First-principles data

1. NbWS3Se (No. 1), neutral Nb-on-W antisite (next to 3 S and 3 Se), pure-element reservoirs, 24-atom supercell: rVV10 energy of formation -0.83 eV
2. ordered Cd0.5Zn0.5S0.75Se0.25 (No. 156), neutral Se monovacancy, pure-element reservoirs, 32-atom supercell: PET-OMat-S+D3(BJ) (machine-learned potential) energy of formation 3.69 eV
3. zirconium bismuth arsenide (Zr5Bi3As) (No. 193), neutral Zr monovacancy (8-fold site), pure-element reservoirs, 36-atom supercell: LDA (remark: doubtful: it includes the strain energy of another functional's geometry) energy of formation 1.11 eV
4. InScO3 (R32), neutral Sc-on-In antisite, 40-atom cell, from the pure elements: PBEsol energy of formation -4.98 eV
5. Sr-Ag compound SrAg2 (No. 74), neutral Sr monovacancy, Ag-rich case, periodic cell with 24 atoms: PBE energy of formation 1.29 eV
6. magnesium cadmium zinc oxide (MgCdZn4O6) (No. 146), neutral Zn monovacancy (site 1 of 2), pure-element reservoirs, 24-atom supercell: LDA energy of formation 5.86 eV
7. GaAlSb2 (R3m), neutral Sb vacancy (next to 1 Al and 3 Ga), 28-atom cell, from the pure elements: SevenNet-0 (machine-learned potential) energy of formation 2.07 eV
8. cesium potassium palladium bromide (CsKPdBr4) (No. 47), neutral Pd monovacancy, pure-element reservoirs, 28-atom supercell: r2SCAN (remark: doubtful: it includes the strain energy of another functional's geometry) energy of formation 2.88 eV
9. Si2GeSn (P3m1), neutral H interstitial, 32-atom cell, from the pure elements: TPSS (remark: doubtful: it includes the strain energy of another functional's geometry) energy of formation 0.84 eV
10. scandium indium aluminum nitride (Sc2InAl3N6) (No. 8), neutral In-on-Al antisite (site 2 of 3), pure-element reservoirs, 36-atom supercell: PBEsol energy of formation 3.49 eV
11. Be-Mn-Co compound Be2MnCo (No. 225), neutral Mn-on-Be antisite, pure-element reservoirs, 32-atom supercell: MACE-MPA-0 (machine-learned potential) energy of formation 0.64 eV
12. Ti-Al compound TiAl (No. 187), neutral Ti monovacancy, Al-rich case, periodic cell with 36 atoms: PET-OMat-S (machine-learned potential) energy of formation 1.64 eV
13. CdZnO2 (Pmm2), neutral Cd vacancy, under +1% of biaxial strain in the (100) plane (on the ordered crystal's own axes), 32-atom cell, from the pure elements: LDA (remark: doubtful: it includes the strain energy of another functional's geometry) energy of formation 5.37 eV
14. hexagonal InGaO3, neutral Ga monovacancy, pure-element reservoirs, 30-atom supercell: revPBE (remark: doubtful: it includes the strain energy of another functional's geometry) energy of formation 8.83 eV
15. SiS2-type BeBr2, neutral Xe in an interstitial position, Be-rich case, periodic cell with 30 atoms: r²SCAN+D3(BJ) energy of formation 2.22 eV
16. SnSi5C6 (No. 8), neutral C monovacancy (site 5 of 6), pure-element reservoirs, 24-atom supercell: PET-OMAD-S+D3(BJ) (machine-learned potential) energy of formation 3.67 eV
17. Cu6Hg3As4S12 (No. 146), neutral Hg-on-As antisite (site 2 of 2), pure-element reservoirs, 25-atom supercell: PET-MAD-S 1.6 (machine-learned potential) energy of formation 0.62 eV
18. SnSiO4 (C2221), neutral Si vacancy, 24-atom cell, from the pure elements: PBEsol (remark: doubtful: it includes the strain energy of another functional's geometry) energy of formation 14.27 eV
19. ordered Mg3Sb0.5As1.5 (No. 8), neutral O in an interstitial position, pure-element reservoirs, 30-atom supercell: r2SCAN (remark: doubtful) energy of formation -3.33 eV
20. bismuth indium oxide (BiInO3) (No. 155), neutral Bi-on-In antisite, pure-element reservoirs, 30-atom supercell: r2SCAN (remark: doubtful: it includes the strain energy of another functional's geometry) energy of formation 1.24 eV
21. Al-Fe-Co-Ni compound Al3FeCo2Ni2 (No. 107), neutral Ni monovacancy, pure-element reservoirs, 32-atom supercell: PET-OMat-S (machine-learned potential) energy of formation 1.34 eV
22. ordered ZnSe0.5Te0.5 (No. 160), neutral Te monovacancy, pure-element reservoirs, 28-atom supercell: PET-OMat-S (machine-learned potential) energy of formation 2.64 eV
23. WNbSe2Te2 (No. 156), neutral Te monovacancy (next to 3 Nb), pure-element reservoirs, 24-atom supercell: vdW-DF2 (remark: doubtful: it includes the strain energy of another functional's geometry) energy of formation 0.29 eV
24. ordered Ge0.5Si2.5N4 (No. 6), neutral Ge-on-N antisite (site 6 of 8), pure-element reservoirs, 28-atom supercell: PBE energy of formation 7.62 eV